Calculated properties

At the LAK on r2SCAN geometries level, a Zn atom (bonded to 3 O; 3.98 Å from the defect) at an O vacancy holding two H (charge 0; as two H on metals; the missing O was bonded to 1 Ga and 3 Zn; nearest metals Ga at 1.6 Å, Zn at 2.1 Å, Zn at 2.2 Å, Zn at 2.7 Å and Zn at 3.4 Å) in amorphous In-Ga-Zn-O (In:Ga:Zn = 1:3:6) (remark: such values missed their lab check; a learned potential made the glass) shows a zinc-67 quadrupolar coupling C_Q of 61.0 MHz. According to CCSD(T)//ωB97X-D3(BJ), the gas-phase dissociative ionization e⁻ + CoMe(CO)3 → CoMe(CO)2⁺ + CO + 2 e⁻ (remark: not checked against measurements; some of this molecule's thresholds have a large triples correction; a ground state's spin is unsure; spin-contaminated) has a reaction threshold energy from thermochemistry at 0 K of 9.14 eV. At the PBEsol ΔSCF on r2SCAN geometries level, a nearest-neighbor B_Al–Ga_Al pair in wurtzite AlN (charge 0, atom: Ga with 4 N at 1.92 to 1.99 Å, part of the defect) (remark: such values missed their lab check, which had only other elements) shows a Ga 2p binding energy minus that of gallium substituting for aluminum in charge state 0 of 0.00 eV. According to RPBE ΔSCF on r2SCAN+rVV10 geometries, a C atom (in CH3; bonded to 3 H, and to Pt of the surface) of the adsorbed product of the step InMe3 → InMe2* + Me* on bare Pt(111) surface (coverage 0.94 per nm²) (remark: not checked against measurements; the program warned about the relaxation's electronic state; the product may have lower forms) has an EB(C 1s) + Φ(adsorbate-free surface) − EB(C 1s, C bonded to 3 H and In in gas-phase InMe3) of -0.71 eV. At the PBEsol (partly with r2SCAN force constants) + T-matrix level, Mg_Ga in α-Ga₂O₃ (R3̄c, rhombohedral) (charge -1) (remark: not checked against measurements; the defect's scattering is probably a little low; a charged defect's resonance can depend on the cell's size) shows a ν_res, lowest resonant scattering frequency of phonons, sharp or broad, from phase shifts of 4.7 THz. According to DFT (r2SCAN), a Zn atom (bonded to 5 O; 2.96 Å from the defect) at an O vacancy holding one H (charge -1; as H on metal; the missing O was bonded to 1 Ga and 2 Zn; nearest metals Zn at 1.5 Å, Ga at 1.6 Å, Zn at 1.9 Å, Ga at 3.2 Å and Zn at 3.2 Å) in amorphous GaZnO_x (Ga/Zn = 1/2) (remark: such values missed their lab check; a learned potential made the glass; metals trap two of the electrons, and in HSE06 such forms are almost never as stable as charge +1) has a zinc-67 quadrupolar coupling C_Q of -16.3 MHz and a quadrupole asymmetry parameter η of 0.63. According to LAK on r2SCAN geometries, GaP (space group F-43m) doped with 7.7×10²⁰ cm⁻³ Mg occupying 3.12% of the Ga sublattice (periodic array of neutral dopants, at the undoped r2SCAN lattice, no spin-orbit coupling) (remark: not checked against measurements) has a number of free holes contributed by each dopant atom of 1. According to G0W0@ωB97X-D3(BJ)//ωB97X-D3(BJ), gaseous GeCl3(OCH2CF3) (name: trichloro(2,2,2-trifluoroethoxy)germane) has a binding energy of occupied level 1 counted down from the HOMO, degenerate levels counted once of 11.9 eV, a binding energy of occupied level 2 counted down from the HOMO, degenerate levels counted once of 12.2 eV, a binding energy of occupied level 3 counted down from the HOMO, degenerate levels counted once of 12.5 eV, a binding energy of occupied level 4 counted down from the HOMO, degenerate levels counted once of 12.5 eV, a binding energy of occupied level 5 counted down from the HOMO, degenerate levels counted once of 12.6 eV and a binding energy of occupied level 6 counted down from the HOMO, degenerate levels counted once of 13.0 eV. At the hybrid DFT (HSE06) level, Ti on La's site in hexagonal La2O3 (P-3m1) (net spin 1 μB at charge 0 and 0 μB at charge -1, in a metastable form at charge -1) (remark: a lower electronic state was found; such values missed their lab check) shows a relaxation energy in charge state 0, from the equilibrium geometry of charge state -1 of 1.09 eV, an electron–phonon coupling strength (Huang–Rhys factor) in charge state 0, from the geometry of charge state -1 of 32, an effective phonon energy at charge 0, 0/-1 configuration coordinate of 29 meV and an effective phonon energy at charge -1, 0/-1 configuration coordinate of 26 meV. According to PBEsol on rescaled r2SCAN geometries, a freestanding 0.84 nm (112̄0) film of Pd₂Al₃ (P3̄m1, trigonal) (4 atomic layers) (remark: this method missed its lab check on elements' work functions) has a Φ of 4.73 eV. According to r2SCAN+rVV10, a free-standing (001) slab of monoclinic (P21/c) HfO₂ with 6 cation layers (2×1 cell, bare, doped with 1 Nb for Hf and 1 N for O per 53 Å² cell, dopants in the middle layers) (remark: not checked against measurements; the k-mesh can miss a band edge) has an ionization potential (IP) at the face with the higher vacuum level of 7.40 eV, an ionization energy of the surface with the lower vacuum level of 7.26 eV, an electron affinity of the surface with the higher vacuum level of 4.10 eV, an EEA on the low-vacuum-level side of the slab of 3.96 eV and a calculated band gap (counting any surface states) of 3.30 eV. At the r2SCAN+rVV10 on rescaled r2SCAN geometries level, Cᵢ in Ni₂Al₃ (P3̄m1, trigonal) (under 1 bar each of CH4 and H2, if no compound forms) (remark: not checked against measurements) shows a log10 of the carbon solubility (atoms per host atom) at 400 °C of -22.2 and a log10 of the carbon solubility (atoms per host atom) at 800 °C of -11.5. According to r2SCAN+rVV10, the etch step (*Ge)GeF3 + HF(g) + H2O(g) → *GeH + GeF4(g) + H2O(g) (HF breaking the last Ge-Ge back bond, with H2O as the proton's relay; once the site has reacted with 2 HF) on H-terminated Ge(111) (one H per surface Ge atom) (1.25 nm² cell) (remark: this method missed its lab check on barriers; a barrierless path may exist; a better way to the gas may need less; a lower path may exist; other bonds change too; the product probably lies well above its usual form) has a largest forward energy span between any two states of the reaction profile, including desorption of 2.40 eV. At the PBEsol ΔSCF on r2SCAN+rVV10 geometries level, a Cl atom (bonded to Al, and to Hf of the surface; one of 2 alike) of intact adsorbed AlCl3 on amorphous HfO₂ with 6.7 F atoms/nm² (coverage 0.84 per nm²) (remark: its lab check passed, but had no case like this; one small patch, and a learned potential made the glass; the surface is metastable, as it has a lower form) shows a Cl 2p3/2 BE (vs. E_vac of the adsorbate-free surface, one-point calibration to experiment) of 205.86 eV. According to r2SCAN with HSE06 band edges, C_S in ordered ZnSe₀.₂₅S₀.₇₅ (P4̄3m, cubic) (an ordered alloy, with the pure elements as reservoirs) (remark: not checked against measurements) has a defect formation energy with EF halfway between the VBM and CBM of 5.65 eV and a preferred defect charge q with the electron chemical potential at mid-gap of -1 e. At the r2SCAN+rVV10 level, initially bare Ru(10-10), after adsorbing 1.1 S per nm² (0.92 nm² cell) (remark: r2SCAN+rVV10's magnetism here may be an artefact) shows a mean QTAIM (Bader) atomic charge of added S bonded to 4 Ru of -0.55 e and an average S–Ru bond length of added S bonded to 4 Ru of 2.391 Å. According to PBEsol on HSE06 geometries, vanadium (V, which isn't a vacancy) on Hf's site in HfSiO4 (I41/amd) (charge -1, spin 1, about Cs symmetry, nucleus: Hf with 8 O at 2.10 to 2.29 Å, 3.52 Å from the atom with the most spin) has a net spin within the atom's Voronoi cell of 0.004 electrons. According to rev-vdW-DF2, CH₂ on PF₃-precovered Mo(110) (3.6 PF₃/nm²) (1.12 nm² cell) (remark: this method missed its lab check on clean surfaces) has a ΔEf [CH₄(g)/H₂(g) reference] of 0.15 eV and an E_ads − E_ads(clean surface), positive if weaker of -0.09 eV. At the RPBE on r2SCAN geometries level, the recoil ejection of Al from the surface of initially clean Al(110) surface with Cl at a coverage of 6.7 × 10¹⁴ cm⁻² (kick along the outward normal to the Al atom, which has 7 Al-Al and 2 Al-Cl bonds to the surface and lies 2.08 Å below the highest atom, 0.90 nm² cell at 0 K) (remark: the same calculation in r2SCAN missed its lab check on differences between elements' cohesive energies) shows an unrelaxed binding energy of Al (cost of removal as a neutral atom, all atoms fixed) of 3.59 eV. At the transition-state theory on rev-vdW-DF2//r2SCAN+rVV10 level, the reaction OH* + MeOH → OMe* + H2O (surface group's replacement) on hydroxylated bixbyite Y₂O₃(111) bearing 3.1 bridging OH groups per nm² (1.94 nm² cell) (remark: not checked against measurements; the product isn't quite the equation's; the products lie above the transition state) shows a log10 of the rate constant (s⁻¹) for reaction from the adsorbed state at 100 °C of 8.6, a log10 of the rate constant (s⁻¹) for reaction from the adsorbed state at 200 °C of 9.5, a log10 of the rate constant (s⁻¹) for reaction from the adsorbed state at 300 °C of 10.1 and a log10 of the rate constant (s⁻¹) for reaction from the adsorbed state at 400 °C of 10.5. At the r2SCAN-D4/SMD//B3LYP-D4 with no outer waters level, the aqueous conversion of [Cr(C10H12N2O8)]⁻ (distorted octahedral, quartet, ligand bound by 2 amine N and 4 carboxyl O) to [Cr(C10H12N2O8)(H2O)]⁻ (octahedral, quartet, ligand bound by 2 amine N and 3 carboxyl O) (balanced by liquid water; ligand, in any protonation state: ethylenediaminetetraacetate) (remark: not checked against measurements) shows a standard Gibbs free energy change at 25 °C of 19.7 kJ mol⁻¹. According to DFT-PBEsol, the band of the antisymmetric C-H stretch of CH3 bonded to N (the higher in wavenumber of 2 such; 2 modes per cell) at the reacting site before the step O-H* + (O)2Hf(C5H5)(NMe2)* → (O)3Hf(C5H5)* + HNMe2 (earlier: HfCp(NMe2)3 binds at O-H and loses NMe2 as HNMe2, then the grafted group loses NMe2 as HNMe2 to another O-H) on amorphous SiO2 with 4.1 OH per nm² (1.5 nm² cell) (remark: not checked against measurements; one small patch, and a learned potential made the glass) has a surface-normal component of the infrared intensity per cell of 0.7 km/mol. According to RPBE//rev-vdW-DF2, the breakdown of surface-bound SiH₃N(CH₃)₂ to adsorbed N(CH₃)₂ and SiH₃ fragments on (010)-oriented ScSi (Sc/Si surface termination, unit cell edges c < a < b) (remark: not checked against measurements) has a ΔE_rxn (species adsorbed separately) of -0.51 eV. At the CCSD(T)//ωB97X-D3(BJ) level, the gas-phase dissociative ionization e⁻ + TeCl(NiPr2) → TeCl + NiPr2⁺ (rearranged) + 2 e⁻ (remark: not checked against measurements) shows a reaction threshold energy from thermochemistry at 0 K of 6.73 eV. At the hybrid DFT (HSE06) level, Cr on Ti's site in tetragonal SrTiO3 (I4/mcm) (net spin 1 μB at charge +1 and 2 μB at charge 0) (remark: depends on the cell's size; may include a distortion of the host itself) shows a (+1/0) donor level above the valence band of 0.91 eV and a (+1/0) donor level below the conduction band of 2.44 eV. According to PBEsol on rescaled r2SCAN geometries (VASP), interstitial Li at the single Shockley stacking fault (3,1) on (0001) in SiC (P63mc) (4H polytype, Zhdanov numbers counted towards the Si face, charge +1) (remark: not checked against measurements; uncertain by about 0.005 eV from the potential step across the fault) has a ΔE_seg, lowest-energy site close to the fault middle, measured from the energetically favoured side of the polar fault, negative when bound of 0.013 eV. At the HSE06 on r2SCAN geometries level, tantalum-doped GeO₂ in the rutile (P42/mnm) structure (Ta on 6.25% of Ge sites, 2.2×10²¹ Ta atoms per cm³) (periodic array of neutral dopants, at the undoped r2SCAN lattice, no spin-orbit coupling) (remark: not checked against measurements) shows a mean energy of the second-lowest minority-spin tantalum d level in the conduction band above the valence band maximum of 6.90 eV, an E_min − E_VBM of the second-lowest minority-spin Ta d level in the conduction band of 6.84 eV, an E_max of the second-lowest minority-spin Ta d level in the CB, referenced to the valence band maximum of 6.96 eV, a filling of the second-lowest minority-spin Ta d level in the conduction band of 0.0 % and a Ta projection of the second-lowest Ta d level in the minority-spin conduction band of 70 %. At the LDA on r2SCAN+rVV10 geometries level, a shorted capacitor of polar (Pca21) Hf0.5Zr0.5O2 (001) on Ti-ended TiN(111) and under RuAl(110) (8 cation planes thick, ordered alloy, rock-salt TiN and CsCl-type RuAl strained to fit the film, abrupt single-domain model, polarization counted from cubic fluorite) (remark: not checked against measurements; such voltages were far off in lab checks, mostly with the wrong sign) shows a Vbi at D = 0 (top electron barrier minus bottom) of 0.88 V. At the PBEsol on HSE06 geometries level, a nearest-neighbor Ga_Al–Ge_Al pair in sapphire (Al₂O₃) (charge 0, spin 1/2, about C3 symmetry) (remark: this charge is never the stable one) shows a combined contribution of all aluminum atoms to the net spin magnetisation of 0.03 electrons, a combined contribution of all gallium atoms to the net spin magnetisation of 0.00 electrons, a combined contribution of all germanium atoms to the net spin magnetisation of 0.36 electrons and a combined contribution of all oxygen atoms to the net spin magnetisation of 0.61 electrons. According to optB88-vdW//rev-vdW-DF2, formation of cyclo[C(CHCH₂)CHCHCHCH]* and H* from cyclo[C(CHCH₃)CHCHCHCH]* on the Rh(100) facet (remark: the same calculation in rev-vdW-DF2 missed its lab check) has an Ea from the adsorbed reactant of 0.49 eV and a saddle-point energy with respect to the gaseous reactant of -3.40 eV. At the DFT (r2SCAN) level, a Ga atom (bonded to 4 O; 3.44 Å from the defect) at an O vacancy holding one H (charge -1; as H on metal; the missing O was bonded to 2 In and 2 Ga; nearest metals In at 1.6 Å, In at 2.1 Å, Ga at 2.2 Å, Ga at 2.3 Å and Zn at 3.4 Å) in amorphous In-Ga-Zn oxide (In:Ga:Zn = 2:3:1) (remark: not checked against measurements; a learned potential made the glass; metals trap two of the electrons, and in HSE06 such forms are almost never as stable as charge +1; without the cell's charged background, about 0.2 eV higher per unit of positive charge; with the core hole its sign may differ) shows a Ga 1s XPS binding energy shift (initial-state approximation) referenced to the mean of all Ga sites in the defect-free film of 0.20 eV and a Ga 1s BE shift (initial state only, same atom, defective minus pristine) of -0.04 eV. According to DFT (r2SCAN), a nearest-neighbor N_P–Hᵢ pair in zinc-blende GaP (F4̄3m, cubic) (charge +1, C3v symmetry, local vibrational mode: the 3rd highest of 4, 2-fold degenerate) has a harmonic vibrational wavenumber of 456 cm^-1, a vibrational wavenumber in the harmonic approximation using a cell with 64 sites and a single k point of 457 cm^-1, an ω_harm (defect H → D) of 434 cm^-1 and a harmonic frequency ω with nitrogen-15 substituted for the defect's nitrogen-14 atom of 443 cm^-1.